Computed values

- sodium tetrachloropalladate [P4/mmm]: DFT-r2SCAN theoretical E_gap 1.21 eV
- LiCuSn₄Te₅ [I-4]: DFT-r2SCAN ρ_calc 6.03 g/cc, energy relative to the most stable decomposition products 64 meV/atom, crystal binding energy relative to isolated atoms 3.02 eV atom⁻¹
- RbCdSb [P6₃/mmc]: r2SCAN with spin-orbit coupling VB-edge spin splitting Δ_v from r2SCAN 0.000 meV, valence-band-edge Rashba constant calculated with r²SCAN 0.00 eV Å, CB-edge spin splitting Δ_c from r2SCAN 0.000 meV, r²SCAN conduction-band-edge Rashba constant 0.00 eV Å, valley splitting at the valence band maximum (r2SCAN) 0.000 meV
- NaCrVO₆ [P3]: DFT-r2SCAN ρ_calc 3.49 g/cc, crystal binding energy relative to isolated atoms 4.97 eV atom⁻¹